Crystal, Space group, Method, Result
Ti₂Be₂C₃, #166, r²SCAN, ρ(300 K) for 8 nm × 8 nm wire from r2SCAN 33.9 micro-ohm cm
NiIr₂S₄, #227, r²SCAN, cell volume per atom 16.7 A^3/atom
NiAs-type ScTe, #194, PBEsol, cell volume per atom 24.5 A^3/atom
AlZr2S4, Fd-3m, r²SCAN, rigidity modulus 29 GPa; Young's modulus (Y) 79 GPa